DFT results

Crystal, Symmetry, Case, Theory, Result
orthorhombic BaF₂, "Pnma, no. 62", "chlorine substitutional on fluorine (Cl_F), crystallographic site 4c, frac. coords. [0.47, 0.25, 0.83]", r2SCAN with HSE06 band edges, zero-phonon line for electron capture in charge state +2 7.50 eV; lattice relaxation energy for electron capture by the +2 charge state 4.19 eV; luminescence peak if a centre of charge +2 captures an electron radiatively 3.31 eV; emission FWHM at 300 K for electron capture in charge state +2 1.27 eV
monoclinic Bi₆MgO₁₆S₂, "C2, no. 5", "tin substitutional on bismuth (Sn_Bi), crystallographic site 4c, frac. coords. [0.15, 0.51, 0.65]", r2SCAN with HSE06 band edges, zero-phonon line for electron capture in charge state 0 2.30 eV; lattice relaxation energy for electron capture by the 0 charge state 1.20 eV; avg. phonon energy (e⁻ capture at q = 0) 52 meV; lower bound on the Huang–Rhys factor S for electron capture in charge state 0 23.3; classical ΔEb for nonradiative electron capture at charge 0 0.25 eV; luminescence peak if a centre of charge 0 captures an electron radiatively 1.10 eV